Computed values

With optB88-vdW//rev-vdW-DF2, we obtain for the reaction Ru(Cp)* → Ru(cyclo[CCHCHCHCH])* + H* on Ru(0001) (remark: the same calculation in rev-vdW-DF2 missed its lab check) a barrier height from the adsorbed reactant to the transition state of 1.08 eV.
With RPBE//rev-vdW-DF2, we obtain for the decomposition of surface-bound SiCH3 to surface-bound CH3 and Si on Mo(110) with 12.5 coadsorbed C atoms per nm² (in-plane cell area 1.12 nm²) (remark: the surface itself rearranges; the layer rearranges into a lower form than its reference; the layer has a lower arrangement that the search missed; the barrier may be too high, as the path starts above the reactants' lowest state; counts from the reactant's rearranged layer; the top may be too high, as its layer is in a higher form than the reactant's; may include a further rebuilding of the surface; the barrier may be too low, as DFT didn't follow the whole path) a barrier height from the adsorbed reactant to the transition state of 2.12 eV.